First-principles data

a freestanding (111)-oriented film of cubic ZrO2 (P-43m, 5 cation layers thick) (biaxial strain -4.5%, clean termination, constrained to the original symmetry) was studied in r2SCAN+rVV10 (remark: not checked against measurements; keeps its phase only while its symmetry is held), where its average bond length d_avg of O coordinated to 3 metal atoms at the surface with positive polarization charge equals 2.15 Å, its mean net Bader charge of O coordinated to 3 metal atoms at the positive polar face equals -1.33 e, its average bond length d_avg of O coordinated to 4 metal atoms at the surface with positive polarization charge equals 2.17 Å and its mean net Bader charge of O coordinated to 4 metal atoms at the positive polar face equals -1.35 e.
Within r2SCAN+rVV10, a free-standing (110) film of 4 cation layers cut from rutile (P42/mnm) GeO2 (2×1 cell, with 1 × (O replaced by 2 F) on each face per 36 Å² cell) (remark: not checked against measurements) is found to have an average surface M–O_3c bond length of 1.90 Å and a mean net Bader charge of surface O coordinated to 3 metal atoms of -1.27 e.